interstitial O₂ in a-InGaZnO with In:Ga:Zn = 3:1:2, at a site beside a void where it rests at charge 0 as a triplet O2 molecule, with O bonded to In at 2.64 Å, and O bonded to In at 2.53 Å, In at 2.59 Å | HSE06 (relaxed in HSE06) (remark: a learned potential made the glass; not checked against measurements, and a related check on crystals missed; one site in one model) | transition level (0/2-) below Ec 1.04 eV | acceptor level (0/-) below Ec 1.11 eV | double acceptor level (-/2-) below Ec 0.98 eV
O vacancy in amorphous In–Ga–Zn–O with a cation ratio In:Ga:Zn of 1:2:1, mean over samples | r2SCAN meta-GGA (remark: a learned potential made the glass; not checked against measurements; the RPA puts such levels lower in energy) | trap depth below EC of the (+2/0) level, with the energetically preferred site taken for each charge -0.29 eV
an O vacancy in amorphous InGaZnO4 (cooled at 270 K/ps), mean over sites | HSE06 hybrid DFT (remark: a learned potential made the glass; not checked against measurements; the RPA puts such levels lower in energy; some of its traps are shallow in r2SCAN, and may ionise in a larger cell) | transition level (2+/0) below Ec -0.10 eV | EC − ε(+2/0) after any downhill hop in each charge state -0.17 eV | +2/0 thermodynamic charge-state transition level below the conduction band minimum, one site for both charges 0.05 eV
Cl on O's site in amorphous In-Zn oxide (In:Zn = 5:1), at an O site originally bonded to Zn at 2.04 Å, In at 2.27 Å, In at 2.32 Å, In at 2.43 Å, In at 2.53 Å | HSE06 hybrid DFT (remark: a learned potential made the glass; not checked against measurements; one site in one model) | transition level (+/-) below Ec -1.15 eV
h-BN (monolayer, freestanding) with C_B and an adjacent H adatom | r2SCAN+rVV10 (remark: the carrier is lower when delocalised; one charge is never the lowest in HSE06 (negative U); the conduction band edge is a weakly bound state; such values missed their lab check) | donor ionization energy (+/0) 6.21 eV
fluorine substituting for oxygen in amorphous indium gallium zinc oxide (In:Ga:Zn = 1:1:4), at an O site originally bonded to Zn at 1.94 Å, Zn at 1.99 Å, Zn at 2.01 Å, Zn at 2.02 Å | HSE06 hybrid DFT (remark: a learned potential made the glass; not checked against measurements; one site in one model; may include the glass's own relaxation; in a larger cell the conduction band may take its electrons) | transition level (+/-) below Ec -0.77 eV
amorphous indium gallium zinc oxide (In:Ga:Zn = 1:1:2 in atomic ratio) with interstitial oxygen, at a site where it rests at charge 0 as a peroxide ion, with O bonded to Ga at 2.14 Å, Zn at 2.16 Å, In at 2.22 Å, and O bonded to Ga at 1.91 Å, Zn at 2.10 Å, Zn at 2.11 Å | DD-PBE0 (remark: a learned potential made the glass; not checked against measurements, and a related check on crystals missed; one site in one model) | transition level (0/2-) below Ec 1.30 eV | transition level (0/2-) above Ev 2.09 eV
N on O's site in amorphous In-Ga-Zn oxide (In:Ga:Zn = 4:2:3), at an O site originally bonded to Zn at 1.94 Å, In at 2.12 Å, In at 2.24 Å, In at 2.28 Å | DD-PBE0 (remark: a learned potential made the glass; not checked against measurements, and a related check on crystals missed; a single hole may be bound too weakly; one site in one model) | donor ionization energy (+/0) 1.00 eV | acceptor level (0/-) below Ec 1.34 eV | donor level (+/0) above Ev 1.94 eV | acceptor ionization energy (0/-) 1.61 eV
interstitial O in non-crystalline In-Ga oxide of metal ratio In:Ga = 2:1, at a site where it rests at charge 0 as a peroxide ion, with O bonded to Ga at 2.07 Å, In at 2.31 Å, In at 2.55 Å, and O bonded to In at 2.14 Å, In at 2.19 Å | HSE06 hybrid DFT (remark: a learned potential made the glass; not checked against measurements, and a related check on crystals missed; a single hole may be bound too weakly; one site in one model) | acceptor level (0/-) below Ec 0.11 eV | double acceptor level (-/2-) below Ec 1.25 eV | acceptor ionization energy (0/-) 2.33 eV | double acceptor level (-/2-) above Ev 1.19 eV
N on O's site in amorphous In-Ga-Zn oxide (In:Ga:Zn = 2:2:1), mean over sites | r2SCAN meta-GGA (remark: a learned potential made the glass; not checked against measurements, and a related check on crystals missed; a single hole may be bound too weakly) | donor ionization energy (+/0) 0.88 eV | acceptor level (0/-) below Ec 0.46 eV | donor level (+/0) above Ev 0.50 eV | acceptor ionization energy (0/-) 0.91 eV
O vacancy in amorphous In–Ga–Zn–O with a cation ratio In:Ga:Zn of 3:1:1, 168-atom sample no. 7 | HISS (remark: a learned potential made the glass; not checked against measurements) | trap depth below EC of the (+2/0) level, with the energetically preferred site taken for each charge -0.14 eV
interstitial O in non-crystalline In-Zn oxide of metal ratio In:Zn = 1:2, at a site where it rests at charge 0 as a peroxide ion, with O bonded to Zn at 1.95 Å, Zn at 2.30 Å, In at 2.31 Å, and O bonded to Zn at 1.93 Å, Zn at 2.11 Å, Zn at 2.41 Å | HSE06 (relaxed in HSE06) (remark: a learned potential made the glass; not checked against measurements, and a related check on crystals missed; the RPA puts such levels lower in energy; one site in one model) | transition level (0/2-) below Ec 0.57 eV
interstitial molecular O₂ in amorphous Ga₂O₃, at a site beside a void where it rests at charge 0 as a triplet O2 molecule, with O bonded to no metal, and O bonded to no metal | HSE06 hybrid DFT (remark: a learned potential made the glass; not checked against measurements, and a related check on crystals missed; one site in one model) | transition level (0/2-) below Ec 1.26 eV | acceptor level (0/-) below Ec 1.45 eV | double acceptor level (-/2-) below Ec 1.08 eV
amorphous indium zinc oxide (1:3 In:Zn) with one O replaced by F, at an O site originally bonded to Zn at 1.92 Å, Zn at 1.96 Å, Zn at 1.99 Å, Zn at 2.02 Å | DD-PBE0 (remark: a learned potential made the glass; not checked against measurements; one site in one model; includes a lasting rearrangement of the glass) | transition level (+/-) below Ec -1.06 eV
an O vacancy in amorphous In-Ga-Zn oxide (In:Ga:Zn = 10:1:1), 177-atom sample no. 4 | r2SCAN meta-GGA (remark: a learned potential made the glass; not checked against measurements; the RPA puts such levels lower in energy; the neutral vacancy may ionise in a larger cell) | trap depth below EC of the (+2/0) level, with the energetically preferred site taken for each charge -0.75 eV
fluorine substituting for oxygen in amorphous indium gallium zinc oxide (In:Ga:Zn = 2:1:1), at an O site originally bonded to Zn at 1.97 Å, In at 2.16 Å, In at 2.18 Å, In at 2.26 Å | HISS (remark: a learned potential made the glass; not checked against measurements; one site in one model) | transition level (+/-) below Ec -0.48 eV
amorphous gallium zinc oxide (5:1 Ga:Zn) with one O replaced by N, at an O site originally bonded to Ga at 1.86 Å, Ga at 1.89 Å, Ga at 1.98 Å | DD-PBE0 (remark: a learned potential made the glass; not checked against measurements, and a related check on crystals missed; a single hole may be bound too weakly; one site in one model; may include the glass's own relaxation) | donor ionization energy (+/0) 2.55 eV | acceptor level (0/-) below Ec 2.10 eV | donor level (+/0) above Ev 2.10 eV | acceptor ionization energy (0/-) 2.55 eV
O vacancy in amorphous In–Ga–Zn–O with a cation ratio In:Ga:Zn of 5:1:6, 162-atom sample no. 7 | HISS (remark: a learned potential made the glass; not checked against measurements; corrected for the glass's own relaxation) | trap depth below EC of the (+2/0) level, with the energetically preferred site taken for each charge -0.21 eV
amorphous indium zinc oxide (1:1 In:Zn) with one O replaced by Cl, at an O site originally bonded to In at 2.10 Å, In at 2.14 Å, In at 2.17 Å, In at 2.18 Å | r2SCAN meta-GGA (remark: a learned potential made the glass; not checked against measurements; one site in one model; in a larger cell the conduction band may take its electrons; includes a lasting rearrangement of the glass) | transition level (+/-) below Ec -1.46 eV
an O vacancy in amorphous In-Ga-Zn oxide (In:Ga:Zn = 1:3:6), 154-atom sample no. 7 | HSE06 hybrid DFT (remark: a learned potential made the glass; not checked against measurements; the RPA puts such levels lower in energy) | trap depth below EC of the (+2/0) level, with the energetically preferred site taken for each charge 0.19 eV
amorphous indium gallium zinc oxide (In:Ga:Zn = 4:1:1 in atomic ratio) with interstitial oxygen, at a site where it rests at charge 0 as a peroxide ion, with O bonded to In at 2.32 Å, In at 2.35 Å, Zn at 2.49 Å, and O bonded to In at 2.24 Å, In at 2.27 Å, In at 2.62 Å | r2SCAN meta-GGA (remark: a learned potential made the glass; not checked against measurements, and a related check on crystals missed; the RPA puts such levels lower in energy; one site in one model; includes a lasting rearrangement of the glass) | transition level (0/2-) below Ec 0.36 eV
interstitial O₂ in amorphous Ga-Zn-O (Ga:Zn = 1:1), at a site beside a void where it rests at charge 0 as a triplet O2 molecule, with O bonded to no metal, and O bonded to no metal | r2SCAN meta-GGA (remark: a learned potential made the glass; not checked against measurements, and a related check on crystals missed; one site in one model) | transition level (0/2-) below Ec 0.55 eV | acceptor level (0/-) below Ec 0.60 eV | double acceptor level (-/2-) below Ec 0.50 eV
amorphous indium gallium oxide (1:5 In:Ga) with one O replaced by N, at an O site originally bonded to Ga at 1.87 Å, Ga at 1.94 Å, In at 2.16 Å | HSE06 hybrid DFT (remark: a learned potential made the glass; not checked against measurements, and a related check on crystals missed; a single hole may be bound too weakly; one site in one model; includes a lasting rearrangement of the glass) | donor ionization energy (+/0) 1.24 eV | donor level (+/0) above Ev 1.89 eV
amorphous indium gallium zinc oxide (In:Ga:Zn = 2:1:3 in atomic ratio) with interstitial hydrogen, 162-atom sample no. 6 | r2SCAN meta-GGA (remark: a learned potential made the glass; not checked against measurements; the RPA puts such levels lower in energy; the trap may ionise in a larger cell) | trap depth below EC of the (+1/-1) level, with the energetically preferred site taken for each charge -1.16 eV